Simulation summary

* Dy2O2S(0001) (P-3m1): r2SCAN surface energy 1.13 J/m2
* CoCu2Ti(001) (Pmmn): r2SCAN surface energy 2.05 J/m2
* ScAlHf3MoN6 (C2), (10-1) surface: r2SCAN surface energy 1.60 J/m2
* B-Nb2O5(111) (C2/c): r2SCAN+rVV10 surface energy 0.98 J/m2